## C17H17ClN2O3 [P-1]
r2SCAN+rVV10 results
mean C Bader volume: 9.1 Å3
mean H Bader volume: 6.0 Å3
mean O Bader volume: 14.5 Å3
mean N Bader volume: 18.6 Å3
mean Cl Bader volume: 32.2 Å3

## Ca5SnBr12 [C2/m]
r2SCAN+rVV10 results
mean Ca Bader volume: 13.8 Å3
mean Sn Bader volume: 23.3 Å3
mean Br Bader volume: 40.6 Å3